{"compound": "AgAlSeSO8", "space_group": "C2/m", "system": "C2/m ordered phase, 0% dissimilar pairs", "method": "MACE-MPA-0+D3(BJ) (machine-learned potential)", "remark": "doubtful: it relaxed to a cell whose proportions differ from the given one's by over 8%", "heat of formation [eV atom⁻¹]": -1.50}
{"compound": "ordered Y2Hf1.5Zr1.5O9", "space_group": "Cm", "system": "under 5 GPa pressure", "method": "DFT-HSE06", "remark": "doubtful", "electron effective mass m* [m_e]": 0.88}